Lu2Cu2In (P4/mbm) | r2SCAN+D3(BJ)-ATM (remark: doubtful: it includes the strain energy of another functional's geometry) | formation energy from the elements: -0.4 eV per atom
Mg2Zn3S3O2 (P1) | MACE-MPA-0+D3(BJ) (machine-learned potential) | formation energy from the elements: -1.5 eV per atom